With rev-vdW-DF2, we obtain for O abstraction from HCOOH* forming CHOH* and O* on Rh(111) functionalized with 1.9 acac per nm² (1.57 nm² cell, acac: acetylacetonate) (remark: not checked against measurements) a ΔE of reaction with adsorbates at infinite separation of 0.20 eV.